Computed values

Crystal  System  Functional  Remark  Energy change from the stoichiometric interface (relative to F2 at 0 K, uncorrected) [eV per F added]
short-circuited Ru(0001)/ZrO2(111)/Ru(0001) capacitor with a polar Pca2_1 film  6 cation planes thick, hcp Ru strained to fit the film, abrupt single-domain model, polarization counted from cubic fluorite, with 1/2 F added for each outermost cation at its top interface, polarized toward the top interface  PBEsol with a finer k-mesh on r2SCAN+rVV10 geometries  not checked against measurements; the film became distorted at an interface; includes any change in the interface's reconstruction  -3.37
short-circuited Mo(110)/ZrO2(001)/Mo(110) capacitor with a polar Pca2_1 film  8 cation planes thick, bcc Mo strained to fit the film, abrupt single-domain model, polarization counted from cubic fluorite, with 1/2 F added for each outermost cation at its top interface, polarized away from the top interface  LDA on r2SCAN+rVV10 geometries  not checked against measurements; includes any change in the interface's reconstruction  -4.12